[PW91] elemental silver: direction-averaged ωp = 9.092 eV, bulk resistivity × MFP, directional mean = 8.689 10⁻¹⁶ Ω m²; vs expt.: plasma energy = 9.1 eV (300 K, infrared Drude fit)
[SevenNet-l3i5 (machine-learned potential)] H2Cd2O2BrCl (space group P3m1), 3 + 3 superlattice: V/N = 16.6 Å3/atom
[DFT (PBEsol)] FePtNi2 (space group Pmm2): V/N = 11.9 Å3/atom
[PBE+D3(BJ)] InGaS2, sheet, two layers, parallel, S over In: adhesion energy between the two layers = 0.291 J m⁻²
[optB88-vdW] SnBiSbTe4, atomically thin sheet, two monolayers stacked with a 180° twist, tellurium above tellurium (remark: doubtful): VBM depth below vacuum = 5.29 eV
[DFT (PBE)] orthorhombic Cu2CoSn (space group Cmcm): V/N = 13.8 Å3/atom
[r2SCAN+rVV10] CrSe2, sheet: formation energy from the elements = -0.55 eV per atom
[DFT-LDA] hexagonal ScGaO3 (space group P6_3/mmc): formation energy from the elements = -3.10 eV per atom
[SevenNet-l3i5 (machine-learned potential)] orthorhombic ordered TaWGe0.5Si3.5 (space group Imm2), 1:1 superlattice: formation energy from the elements = -0.30 eV per atom
[DFT (PBE)] hexagonal Zr3O (space group P6_322) (remark: doubtful: it includes the strain energy of another functional's geometry): formation energy from the elements = -1.38 eV per atom
[MS2] tetragonal NaAgIn2Se4 (space group I-4), 1:1 superlattice (remark: doubtful: it includes the strain energy of another functional's geometry): formation energy from the elements = -0.61 eV per atom
[PET-OMat-S+D3(BJ) (machine-learned potential)] trigonal ordered Cd0.25Zn0.75S0.5Te0.5 (space group P3m1): V/N = 25.1 Å3/atom
[PBE+D3(BJ)] SbBiSeTe2, atomically thin sheet, bilayer, 0° twist, Te atop Te: adhesion energy between the two layers = 0.242 J m⁻²
[DFT (PBE)] trigonal VMoN2 (space group P-3m1): ρ = 7.724 g cm⁻³, average distance from each atom to its closest neighbor = 2.101 Å, a-axis lattice constant = 2.812 Å, lattice constant c = 5.489 Å, V–neighbour distance averaged over the 6 closest atoms = 2.075 Å
[DFT-LDA] tungsten disulphide, atomically thin sheet, bilayer, 0° twist, S atop S: adhesion energy between the two layers = 0.077 J m⁻²
[SCAN] orthorhombic FeNiB2 (space group Amm2) (remark: doubtful: it includes the strain energy of another functional's geometry): formation energy from the elements = -0.28 eV per atom
[DFT (PBE)] trigonal HfWC (space group P3m1) (remark: doubtful: it includes the strain energy of another functional's geometry): formation energy from the elements = -0.43 eV per atom
[DFT-LDA] monoclinic ordered Zr0.5Ti0.5N (space group C2/m): V/N = 10.4 Å3/atom
[MACE-MPA-0 (machine-learned potential)] monoclinic ordered NiSi0.25Ge0.75 (space group Pm): formation energy from the elements = -0.35 eV per atom
[DFT (PBE)] monoclinic CuNiInSb (space group P2_1), 2:2 superlattice: mean density of states in a window of roughly ±0.4 eV centred on EF = 0.405 states/eV per atom
[DFT (PBEsol)] tetragonal PtPdSi (space group I-4m2): V/N = 15.2 Å3/atom
[PBE+D3] tetragonal ordered AgGa0.5Al0.5Se2 (space group I-4) (remark: doubtful: it includes the strain energy of another functional's geometry): formation energy from the elements = -0.56 eV per atom
[PBE+D3(BJ)] indium monoselenide, atomically thin sheet, bilayer, parallel stacking, Se above a hollow site: a-axis lattice constant = 4.024 Å, average distance from each atom to its closest neighbor = 2.659 Å, vertical distance between the top and bottom atoms = 13.70 Å, center-to-center interlayer distance = 8.320 Å
[PET-OMat-S (machine-learned potential)] tetragonal VWFe4Al2 (space group P4/mmm), 1:1 superlattice: bulk modulus K = 221 GPa